Simulation summary

r2SCAN meta-GGA gives a neutral Nb vacancy in NbRh7 (Fm-3m) (32-atom cell, Nb-rich) a formation enthalpy of 2.7 eV.
SevenNet-0 (machine-learned potential) gives the neutral Ir vacancy (site 1 of 3) in La₂Ir₄CoAs₃ (P-4m2, No. 115) (30 atoms per supercell, pure elements as reference) a formation enthalpy of 0.6 eV.
DFT (PBEsol) gives neutral antisite La on the Rh sublattice (site 2 of 2) in LaRh₂P₂ (P3₂21, No. 154) (30 atoms per supercell, pure elements as reference) a formation enthalpy of 3.0 eV.
PET-OMAD-S (machine-learned potential) gives the neutral Se self-interstitial in La₂AsSe (P4/mmm, No. 123) (32 atoms per supercell, pure elements as reference) a formation enthalpy of 0.1 eV.